Compound, Case, Theory, Remark, "Binding energy Eb (> 0 if bound) with respect to the H interstitial 8.3 Å deep in Si, for EF at the Si VBM [eV]", "E_bind w.r.t. interstitial H lying 8.3 Å into the Si (mid-gap Fermi energy in Si, positive for exothermic binding) [eV]", Energy gained on trapping H from an interstitial site 8.3 Å deep in the Si with EF at the bottom of the Si conduction band [eV]
SiO2 on (001)-oriented Si (structure model 3), "Si dangling bond (backed by three Si, a model of the Pb1 centre) with added H near the interface, 1.1 Å into the Si from interface 1", HSE06, one site in one model; a lower structure may be missing; this method missed its lab check, 1.81, 2.49, 2.27